Calculated properties

compound  case  method  remark  result
gas-phase reaction CH3C(O)CHO → OCHCO + CH3  -  PBE0-D3(BJ)  not checked against measurements  reaction enthalpy at 298 K 328.0 kJ/mol; reaction entropy at 298 K and 1 bar 162 J/(mol K)
gas-phase abstraction pathway from MoBr4 + H to MoBr3 + HBr  -  ωB97M-V//ωB97X-D3(BJ)  this method missed its lab check on transition metals' reaction enthalpies  reaction enthalpy at 298 K -101.3 kJ/mol; Gibbs energy of reaction at 100 °C and 1 bar -121.2 kJ/mol; Gibbs energy of reaction at 200 °C and 1 bar -126.7 kJ/mol; Gibbs energy of reaction at 300 °C and 1 bar -132.1 kJ/mol; Gibbs energy of reaction at 400 °C and 1 bar -137.3 kJ/mol
the gas-phase silylation Ti(CH3)Cl3 + Si2H6 → Ti(SiH3)(CH3)Cl2 + SiH3Cl  -  r2SCAN-D4//ωB97X-D3(BJ)  not checked against measurements  reaction enthalpy at 298 K 108.7 kJ/mol
gas-phase reaction Te(OtBu)2 + H2O → Te(OH)(OtBu) + tBuOH  -  ωB97M(2)//PBE0-D3(BJ)  not checked against measurements  reaction enthalpy at 298 K 13.7 kJ/mol
gas-phase reaction Al(C2H5)2Br → Al(C2H5)(CH2)Br + CH3  -  optB88-vdW//PBE0-D3(BJ)  not checked against measurements  reaction enthalpy at 298 K 333.7 kJ/mol
gas-phase ligand exchange MoH2Cp2 + AlCl3 → MoH2CpCl + AlCpCl2  -  ωB97M-V//ωB97X-D3(BJ)  not checked against measurements  reaction enthalpy at 298 K 179.3 kJ/mol; Gibbs energy of reaction at 100 °C and 1 bar 161.5 kJ/mol; Gibbs energy of reaction at 200 °C and 1 bar 156.9 kJ/mol; Gibbs energy of reaction at 300 °C and 1 bar 152.4 kJ/mol; Gibbs energy of reaction at 400 °C and 1 bar 147.9 kJ/mol
gas-phase reaction HN(CH3)2 + cyclo[OSiH2OSiH2] → CH3N(CH3)SiH2OSiH2OH  second reactant: a molecular model of a siloxane ring of two Si; surface modeled: silica  r2SCAN-D4//ωB97X-D3(BJ)  not checked against measurements  reaction enthalpy at 298 K -88.6 kJ/mol
gas-phase reaction Co(acac)(cod) + H2 → CoH(cod) + Hacac  acac: acetylacetonato, cod: 1,5-cyclooctadiene  PBE0-D3(BJ)  not checked against measurements; a ground state's spin is unsure  reaction enthalpy at 298 K 172.4 kJ/mol; reaction entropy at 298 K and 1 bar 83 J/(mol K)
protonolysis reaction MoOF4(g) + N2H4(g) → MoO(NH2NH)F3(g) + HF(g)  -  r2SCAN-D4//ωB97X-D3(BJ)  the same calculation in ωB97M-V missed its lab check on transition metals' reaction enthalpies  reaction enthalpy at 298 K -3.7 kJ/mol
the gas-phase reaction AsMe3 + HF → AsMe2F + CH4  -  ωB97M(2)//PBE0-D3(BJ)  -  reaction enthalpy at 298 K -55.5 kJ/mol
gas-phase reaction WOBr4 + H2 → W(O)HBr3 + HBr  -  r2SCAN-D4//PBE0-D3(BJ)  not checked against measurements  reaction enthalpy at 298 K 68.6 kJ/mol
gas-phase reaction Rh(CH2CHCH2)3 → Rh(CH2CHCH2) + CH2CHCH2CH2CHCH2  -  rev-vdW-DF2//PBE0-D3(BJ)  not checked against measurements  reaction enthalpy at 298 K 237.3 kJ/mol
gas-phase reaction Al(N(CH3)2)2Cl → Al(N(CH3)2)2 + Cl  -  rev-vdW-DF2//PBE0-D3(BJ)  not checked against measurements  reaction enthalpy at 298 K 486.9 kJ/mol
gas-phase reaction TaF4(OEt) → TaHF4 + MeCHO  -  CCSD(T)//PBE0-D3(BJ)  not checked against measurements  reaction enthalpy at 298 K 235.2 kJ/mol
the gas-phase reaction SiH3(NMe2) + HF → SiH2F(NMe2) + H2  -  PBE0-D3(BJ)  -  reaction enthalpy at 298 K -134.3 kJ/mol; reaction entropy at 298 K and 1 bar -28 J/(mol K)
the gas-phase reaction AlH2(MeCp) → AlH + MeCpH  MeCpH: 1-methylcyclopentadiene  ωB97M-V//PBE0-D3(BJ)  not checked against measurements  reaction enthalpy at 298 K 202.7 kJ/mol
the gas-phase reaction HN(CH3)2 + cyclo[OSiH2OSiH2OSiH2] → CH3N(CH3)SiH2OSiH2OSiH2OH  second reactant: a molecular model of a siloxane ring of three Si; surface modeled: silica  CCSD(T)//ωB97X-D3(BJ)  not checked against measurements  reaction enthalpy at 298 K 14.1 kJ/mol
gas-phase reaction Co(MeCp)(CO)2 + H2 → CoH(CO)2 + MeCpH  -  ωB97M(2)//PBE0-D3(BJ)  not checked against measurements; far from the other functionals; a ground state's spin is unsure  reaction enthalpy at 298 K 414.1 kJ/mol
gas-phase silylation Ti(N(CH3)2)3Cp + Si2H6 → Ti(N(CH3)2)2(SiH3)Cp + SiH3N(CH3)2  -  PW6B95-D3(BJ)//ωB97X-D3(BJ)  not checked against measurements  reaction enthalpy at 298 K 5.7 kJ/mol
gas-phase reaction MoOI2 → MoI2 + O  -  r2SCAN-D4//PBE0-D3(BJ)  not checked against measurements  reaction enthalpy at 298 K 651.3 kJ/mol
the gas-phase reaction TaH(OMe)4 → Ta(OMe)3 + MeOH  -  ωB97M-V//PBE0-D3(BJ)  not checked against measurements  reaction enthalpy at 298 K 239.2 kJ/mol; Gibbs energy of reaction at 298 K and 1 bar 176 kJ/mol; Gibbs energy of reaction at 500 K and 1 bar 133 kJ/mol; Gibbs energy of reaction at 700 K and 1 bar 92 kJ/mol
the gas-phase addition RuO4 + BH3 → RuH(O)3(BH2O)  -  ωB97M-V//ωB97X-D3(BJ)  not checked against measurements; a species has a lower, rearranged form  reaction enthalpy at 298 K -86.0 kJ/mol; Gibbs energy of reaction at 100 °C and 1 bar -40.5 kJ/mol; Gibbs energy of reaction at 200 °C and 1 bar -28.1 kJ/mol; Gibbs energy of reaction at 300 °C and 1 bar -15.8 kJ/mol; Gibbs energy of reaction at 400 °C and 1 bar -3.6 kJ/mol
gas-phase abstraction Ni(tmeda)Cl2 + H → Ni(tmeda)Cl + HCl  tmeda: tetramethylethylenediamine  PBE0-D3(BJ)//ωB97X-D3(BJ)  the same calculation in ωB97M-V missed its lab check on transition metals' reaction enthalpies  reaction enthalpy at 298 K -70.2 kJ/mol
gas-phase reaction Ge(OiPr)2 → GeH(OiPr) + Me2CO  -  PBE0-D3(BJ)  not checked against measurements  reaction enthalpy at 298 K 156.8 kJ/mol; reaction entropy at 298 K and 1 bar 181 J/(mol K)